{"compound": "rhombohedral La₂GaAl", "space_group": "R3m", "method": "HSE06+D3(BJ)", "V/N [Å3/atom]": 24.3}